Calculated properties

transition-state theory on r2SCAN+rVV10 run on amorphous HfO2 with a surface F density of 6.7 nm⁻², reaction [C2H6N]* + MoO2Cl2 → Cl* + [C2H6N]MoO2Cl at a full inhibitor layer of (dimethylamino)trimethylsilane (bound by SiMe3(NMe2) + F* → C2H6N* + SiC3H9F; 2.5 per nm²), 1.19 nm² periodic slab, gas held at 10 Pa (remark: not checked against measurements; from a constrained structure, not a true saddle; one patch of a glass that a learned potential made; the slab has a lower form; with estimated vibrations) finished: Arrhenius activation energy of the reaction from the adsorbed state at 400 °C = 1.32 eV, log10 A (s⁻¹), reaction from the adsorbed state, 400 °C = 13.2, log10(k/s⁻¹) from the adsorbed state at 400 °C = 3.3, log10 of the reverse rate constant in s⁻¹ at 400 °C = 11.2, log10 of the reaction probability at 400 °C = -5.0
optB88-vdW//r2SCAN+rVV10 run on clean (100)-oriented TiN surface, reaction [C4H9S]* + GaMe3 → Me* + [C4H9S]GaMe2 (GaMe3 = trimethylgallium) at a full inhibitor layer of butanethiol (bound by BuSH → C4H9S* + ½ H2; 5.6 per nm²), 1.78 nm² of surface per supercell (remark: not checked against measurements; in the adsorbed product the ligand only bridges to the surface; the reference layer relaxed to a lower form) finished: ΔE, separated reactants → adsorbed products = 1.23 eV